1. PtRh2V [#123]: r²SCAN calculated energy band gap 0.00 eV